Relaxed structures from a DFT study of CoCp2 adsorbed on bare hexagonal La2O3(0001)

They can include metastable forms and reference structures, such as a clean host or a free molecule. Learned potentials proposed many of the starting structures, and made any amorphous part.

A slab (C10CoH10La36O54, net moment 1 μB), relaxed in r2SCAN+rVV10 with the first 45 atoms held:
111
Lattice="11.7859 0 0 -5.893 10.2069 0 0 0 31" pbc="T T F"
O 1.963 1.134 5
O 5.891 1.134 5
O 9.82 1.134 5
O -0.001 4.536 5
O 3.927 4.536 5
O 7.856 4.536 5
O -1.966 7.938 5
O 1.963 7.938 5
O 5.891 7.938 5
La -0.001 2.267 5.603
La 3.928 2.267 5.603
La 7.856 2.267 5.603
La -1.965 5.67 5.603
La 1.963 5.67 5.603
La 5.892 5.67 5.603
La -3.93 9.072 5.603
La -0.001 9.072 5.603
La 3.928 9.072 5.603
O 3.926 0 7.106
O 7.855 0 7.106
O 11.784 0 7.106
O 1.962 3.402 7.106
O 5.891 3.402 7.106
O 9.819 3.402 7.106
O -0.002 6.805 7.106
O 3.926 6.805 7.106
O 7.855 6.805 7.106
La 1.96 1.131 8.585
La 5.888 1.131 8.585
La 9.817 1.131 8.585
La -0.005 4.533 8.585
La 3.924 4.533 8.585
La 7.853 4.533 8.585
La -1.969 7.936 8.585
La 1.96 7.936 8.585
La 5.888 7.936 8.585
O -0.004 2.265 9.241
O 3.924 2.265 9.241
O 7.853 2.265 9.241
O -1.968 5.668 9.241
O 1.96 5.668 9.241
O 5.889 5.668 9.241
O -3.933 9.07 9.241
O -0.004 9.07 9.241
O 3.924 9.07 9.241
O 5.889 1.113 11.035
O 3.957 4.553 10.985
O 7.821 4.553 10.985
O -1.951 7.947 11.032
O 1.943 7.947 11.034
O 5.889 7.899 10.985
O 1.938 1.146 11.084
O 9.84 1.146 11.083
O -0.004 4.507 11.084
La 3.932 2.296 11.68
La 7.847 2.296 11.68
La -1.998 5.661 11.679
La 1.99 5.661 11.678
La 5.889 5.668 11.68
La -3.954 9.05 11.68
La -0.004 9.07 11.68
La 3.947 9.051 11.681
La -0.005 2.265 11.757
O 2.191 3.537 13.128
O 9.587 3.538 13.127
O 5.889 9.936 13.124
O 3.887 0.016 13.224
O 7.892 0.018 13.225
O 5.89 3.361 13.173
O -3.891 6.828 13.179
O -0.005 6.756 13.223
O 3.886 6.827 13.178
La 2.033 1.095 14.627
La 9.746 1.094 14.633
O -0.005 2.264 14.56
La -0.003 4.62 14.615
La 5.891 1.141 14.69
La 3.913 4.528 14.686
La 7.868 4.528 14.688
La -1.979 7.934 14.696
La 1.972 7.936 14.695
La 5.89 7.957 14.688
O 5.89 5.671 15.247
O -0.003 9.071 15.277
O 3.931 2.255 15.352
O 7.85 2.256 15.355
O -1.954 5.676 15.362
O 1.95 5.679 15.359
O -3.923 9.084 15.362
O 3.916 9.082 15.362
C 0.736 3.306 17.542
H -1.354 4.144 17.546
H 1.347 4.199 17.495
H 2.242 1.667 17.631
C 10.661 1.921 17.608
C 1.205 1.971 17.58
C -0.708 3.276 17.571
C 0.057 1.12 17.708
H 9.64 1.575 17.692
H 0.082 0.044 17.801
Co 0.062 2.435 19.293
H -1.288 4.373 20.831
H 1.405 4.427 20.786
C -0.644 3.511 20.913
C 0.799 3.541 20.893
C 0.118 1.364 21.041
H 2.297 1.9 21.005
C 1.267 2.22 21.019
H 0.141 0.286 21.087
H 9.71 1.815 21.097
C -1.06 2.172 21.069

A slab (C10CoH10La36O54, net moment 1 μB), relaxed in r2SCAN+rVV10 with the first 45 atoms held:
111
Lattice="11.7859 0 0 -5.893 10.2069 0 0 0 31" pbc="T T F"
O 1.963 1.134 5
O 5.891 1.134 5
O 9.82 1.134 5
O -0.001 4.536 5
O 3.927 4.536 5
O 7.856 4.536 5
O -1.966 7.938 5
O 1.963 7.938 5
O 5.891 7.938 5
La -0.001 2.267 5.603
La 3.928 2.267 5.603
La 7.856 2.267 5.603
La -1.965 5.67 5.603
La 1.963 5.67 5.603
La 5.892 5.67 5.603
La -3.93 9.072 5.603
La -0.001 9.072 5.603
La 3.928 9.072 5.603
O 3.926 0 7.106
O 7.855 0 7.106
O 11.784 0 7.106
O 1.962 3.402 7.106
O 5.891 3.402 7.106
O 9.819 3.402 7.106
O -0.002 6.805 7.106
O 3.926 6.805 7.106
O 7.855 6.805 7.106
La 1.96 1.131 8.585
La 5.888 1.131 8.585
La 9.817 1.131 8.585
La -0.005 4.533 8.585
La 3.924 4.533 8.585
La 7.853 4.533 8.585
La -1.969 7.936 8.585
La 1.96 7.936 8.585
La 5.888 7.936 8.585
O -0.004 2.265 9.241
O 3.924 2.265 9.241
O 7.853 2.265 9.241
O -1.968 5.668 9.241
O 1.96 5.668 9.241
O 5.889 5.668 9.241
O -3.933 9.07 9.241
O -0.004 9.07 9.241
O 3.924 9.07 9.241
O 9.85 1.149 10.985
O 1.927 1.15 10.986
O -0.004 4.496 10.985
O 3.941 4.544 11.034
O 7.836 4.543 11.033
O 5.888 7.916 11.034
O 5.888 1.105 11.084
O -1.946 7.949 11.084
O 1.936 7.949 11.083
La -0.005 2.266 11.68
La 3.895 2.257 11.68
La 7.883 2.257 11.68
La -1.947 5.646 11.68
La 1.938 5.648 11.679
La 5.89 5.667 11.679
La -3.94 9.099 11.68
La 3.931 9.099 11.68
La -0.005 9.07 11.756
O 3.689 0.132 13.126
O 8.084 0.131 13.127
O -0.006 6.534 13.128
O 1.999 3.425 13.179
O 5.891 3.357 13.223
O 9.78 3.42 13.173
O -3.896 6.823 13.223
O 3.881 6.827 13.225
O 5.887 10.158 13.179
La 5.893 1.215 14.625
La -2.039 7.891 14.624
La 2.031 7.897 14.626
O -0.008 9.072 14.56
La 1.977 1.123 14.688
La 9.805 1.122 14.686
La 3.914 4.53 14.693
La 7.86 4.529 14.693
La -0.002 4.55 14.688
La 5.887 7.947 14.694
O -0.002 2.265 15.246
O 5.886 5.669 15.276
O 3.938 2.274 15.358
O 7.844 2.272 15.356
O -1.981 5.669 15.356
O 1.972 5.679 15.361
O -3.934 9.056 15.36
O 3.921 9.056 15.361
C 5.459 0.035 17.604
H 7.677 0.259 17.613
H 5.096 1.054 17.635
H -0.759 6.891 17.565
C -0.435 7.922 17.557
C 0.916 8.389 17.646
H -2.354 9.067 17.609
C -1.272 9.064 17.6
C 0.916 9.824 17.584
H 1.794 7.759 17.707
Co -0.079 9.085 19.295
H 1.756 7.77 20.948
H -2.386 9.056 20.918
C 5.418 0.03 20.983
H 7.63 0.257 21.028
H 5.062 1.048 20.951
H -0.79 6.891 20.998
C -0.474 7.922 21.021
C 0.874 8.392 20.971
C -1.307 9.058 20.962
C 0.869 9.824 21.035

A slab (C10CoH10La36O54, net moment 1 μB), relaxed in r2SCAN+rVV10 with the first 45 atoms held:
111
Lattice="11.7859 0 0 -5.893 10.2069 0 0 0 31" pbc="T T F"
O 1.963 1.134 5
O 5.891 1.134 5
O 9.82 1.134 5
O -0.001 4.536 5
O 3.927 4.536 5
O 7.856 4.536 5
O -1.966 7.938 5
O 1.963 7.938 5
O 5.891 7.938 5
La -0.001 2.267 5.603
La 3.928 2.267 5.603
La 7.856 2.267 5.603
La -1.965 5.67 5.603
La 1.963 5.67 5.603
La 5.892 5.67 5.603
La -3.93 9.072 5.603
La -0.001 9.072 5.603
La 3.928 9.072 5.603
O 3.926 0 7.106
O 7.855 0 7.106
O 11.784 0 7.106
O 1.962 3.402 7.106
O 5.891 3.402 7.106
O 9.819 3.402 7.106
O -0.002 6.805 7.106
O 3.926 6.805 7.106
O 7.855 6.805 7.106
La 1.96 1.131 8.585
La 5.888 1.131 8.585
La 9.817 1.131 8.585
La -0.005 4.533 8.585
La 3.924 4.533 8.585
La 7.853 4.533 8.585
La -1.969 7.936 8.585
La 1.96 7.936 8.585
La 5.888 7.936 8.585
O -0.004 2.265 9.241
O 3.924 2.265 9.241
O 7.853 2.265 9.241
O -1.968 5.668 9.241
O 1.96 5.668 9.241
O 5.889 5.668 9.241
O -3.933 9.07 9.241
O -0.004 9.07 9.241
O 3.924 9.07 9.241
O 1.928 1.15 10.986
O 9.849 1.15 10.985
O -0.004 4.495 10.986
O 3.942 4.543 11.033
O 7.836 4.543 11.032
O 5.888 7.917 11.035
O 5.888 1.104 11.083
O -1.946 7.95 11.084
O 1.937 7.95 11.085
La -0.004 2.264 11.68
La 3.895 2.257 11.679
La 7.882 2.257 11.679
La -1.947 5.647 11.68
La 1.939 5.647 11.68
La 5.889 5.668 11.68
La -3.94 9.1 11.681
La 3.931 9.1 11.68
La -0.005 9.07 11.757
O 3.694 0.135 13.127
O 8.083 0.136 13.127
O -0.004 6.532 13.125
O 5.889 3.35 13.226
O 2.002 3.423 13.179
O 9.776 3.423 13.178
O -3.896 6.818 13.223
O 3.886 6.82 13.224
O 5.887 10.164 13.173
La 5.891 1.216 14.619
La -2.04 7.895 14.628
La 2.031 7.895 14.627
O -0.005 9.068 14.56
La 1.974 1.123 14.688
La 9.805 1.123 14.687
La 3.914 4.529 14.697
La 7.864 4.529 14.697
La -0.004 4.552 14.687
La 5.888 7.943 14.689
O -0.004 2.266 15.246
O 5.888 5.666 15.278
O 3.938 2.271 15.365
O 7.842 2.272 15.364
O -1.978 5.676 15.361
O 1.97 5.677 15.361
O -3.939 9.057 15.351
O 3.927 9.057 15.353
H 7.323 0.638 17.535
H 4.624 0.766 17.553
H -2.24 8.467 17.64
C 1.132 8.632 17.602
C -1.194 8.74 17.579
C 0.761 9.996 17.559
C -0.681 10.064 17.576
C -0.076 7.859 17.691
H 2.143 8.252 17.672
H -0.127 6.783 17.769
Co -0.009 9.15 19.295
H 4.653 0.955 20.829
C 5.227 0.044 20.912
H 7.343 0.804 20.865
C 0.775 10.172 20.939
C -0.081 8.051 21.025
H 2.135 8.417 21.041
H -2.232 8.669 21.04
C 1.134 8.818 21.038
C -1.19 8.946 21.042
H -0.14 6.973 21.053

A slab (C10CoH10La36O54, net moment 1 μB), relaxed in r2SCAN+rVV10 with the first 45 atoms held:
111
Lattice="11.7859 0 0 -5.893 10.2069 0 0 0 31" pbc="T T F"
O 1.963 1.134 5
O 5.891 1.134 5
O 9.82 1.134 5
O -0.001 4.536 5
O 3.927 4.536 5
O 7.856 4.536 5
O -1.966 7.938 5
O 1.963 7.938 5
O 5.891 7.938 5
La -0.001 2.267 5.603
La 3.928 2.267 5.603
La 7.856 2.267 5.603
La -1.965 5.67 5.603
La 1.963 5.67 5.603
La 5.892 5.67 5.603
La -3.93 9.072 5.603
La -0.001 9.072 5.603
La 3.928 9.072 5.603
O 3.926 0 7.106
O 7.855 0 7.106
O 11.784 0 7.106
O 1.962 3.402 7.106
O 5.891 3.402 7.106
O 9.819 3.402 7.106
O -0.002 6.805 7.106
O 3.926 6.805 7.106
O 7.855 6.805 7.106
La 1.96 1.131 8.585
La 5.888 1.131 8.585
La 9.817 1.131 8.585
La -0.005 4.533 8.585
La 3.924 4.533 8.585
La 7.853 4.533 8.585
La -1.969 7.936 8.585
La 1.96 7.936 8.585
La 5.888 7.936 8.585
O -0.004 2.265 9.241
O 3.924 2.265 9.241
O 7.853 2.265 9.241
O -1.968 5.668 9.241
O 1.96 5.668 9.241
O 5.889 5.668 9.241
O -3.933 9.07 9.241
O -0.004 9.07 9.241
O 3.924 9.07 9.241
O 1.977 1.141 11.034
O 5.872 1.141 11.034
O 9.817 1.094 10.985
O 3.924 4.513 11.032
O 1.992 7.955 10.986
O 5.856 7.955 10.986
O -0.028 4.546 11.083
O 7.877 4.546 11.084
O -1.969 7.91 11.085
La -0.027 2.244 11.679
La 7.875 2.243 11.68
La 3.924 2.265 11.68
La 1.967 5.696 11.679
La 5.881 5.696 11.679
La -3.962 9.061 11.68
La 0.025 9.061 11.68
La 3.924 9.071 11.68
La -1.968 5.668 11.756
O 9.818 3.13 13.127
O 0.23 6.932 13.126
O 7.619 6.932 13.125
O 0.033 0.019 13.175
O 7.816 0.018 13.174
O 1.919 3.426 13.226
O 5.925 3.425 13.224
O 3.923 6.751 13.182
O -1.97 10.166 13.223
La 0.068 4.49 14.624
La 7.78 4.491 14.623
O -1.969 5.668 14.561
La -1.969 8.016 14.627
La 1.952 1.125 14.693
La 5.893 1.126 14.691
La 9.816 1.147 14.689
La 3.923 4.547 14.699
La 1.944 7.928 14.687
La 5.903 7.927 14.686
O 3.924 9.069 15.246
O 3.923 2.267 15.279
O 0.008 2.269 15.36
O 7.838 2.269 15.355
O 1.954 5.655 15.368
O 5.892 5.654 15.365
O -3.923 9.076 15.354
O -0.015 9.077 15.352
H -0.739 3.747 17.573
H 8.367 3.873 17.588
C -1.332 4.653 17.572
C 9.042 4.72 17.572
C -0.828 6.003 17.632
C -3.114 6.11 17.645
C -1.931 6.901 17.588
H 0.217 6.276 17.656
H 7.659 6.483 17.681
H -1.877 7.978 17.673
Co -1.985 5.629 19.296
H -0.692 3.688 20.932
H 8.407 3.759 20.946
H 0.203 6.229 20.95
H 7.655 6.346 20.948
C -1.311 4.571 20.978
C 9.072 4.607 20.989
C -0.835 5.932 20.975
C -3.112 5.99 20.973
C -1.948 6.802 21.06
H -1.92 7.88 21.07
